DFT results

a shorted capacitor of wurtzite Al0.67Sc0.33N (0001) between W(110) electrodes, 8 cation planes thick, ordered alloy with zigzag chains of the rarer cation, bcc W strained to fit the film, abrupt single-domain model, with 2/3 N added for each outermost cation at its top interface, polarized away from the top interface; RPBE on r2SCAN+rVV10 geometries (remark: not checked against measurements; an electrode reconstructed; includes any change in the interface's reconstruction); nitrogen addition energy measured from the stoichiometric interface, with an uncorrected N₂ reference at 0 K -0.24 eV per N added
a shorted capacitor of polar (Pca21) HfO2 (001) between Mo(110) electrodes, 8 cation planes thick, bcc Mo strained to fit the film, abrupt single-domain model, polarization counted from cubic fluorite, with 1/2 N added for each outermost cation at its top interface, polarized away from the top interface; RPBE on r2SCAN+rVV10 geometries (remark: not checked against measurements; includes any change in the interface's reconstruction); nitrogen addition energy measured from the stoichiometric interface, with an uncorrected N₂ reference at 0 K -1.38 eV per N added
short-circuited Rh(111)/Hf₀.₅Zr₀.₅O₂(111)/Rh(111) capacitor with the film in the ferroelectric Pca2_1 phase, 6 cation planes thick, ordered alloy, fcc Rh strained to fit the film, abrupt single-domain model, polarization counted from cubic fluorite, with 1/2 N added for each outermost cation at its top interface, polarized toward the top interface; PBEsol with a finer k-mesh on r2SCAN+rVV10 geometries (remark: not checked against measurements; includes any change in the interface's reconstruction); nitrogen addition energy measured from the stoichiometric interface, with an uncorrected N₂ reference at 0 K -0.37 eV per N added